Computed values

formula	case	functional	remark	net Ru GPC at 200 °C [atoms/nm²]	net Ru GPC at 300 °C [atoms/nm²]
Ru thermal ALD on Ru(10-15) with Ru(chd)(CO)3 as the precursor and O3 as the co-reactant	doses: 10 Pa for 2 s then 100 Pa for 10 s, with 5 s purges, chd: 1,3-cyclohexadiene	a mean-field microkinetic model on RPBE//rev-vdW-DF2 (worse than guessing on published processes)	this model missed its lab check; every site acts as a step edge in the model; the precursor already loosens a ligand as it lands; the model has no sink for the precursor's carbon, so any that stays limits growth; saturation is unsure, as dense layers rebuild the surface; unlimited, CVD-like growth from an endless supply of gas	140	300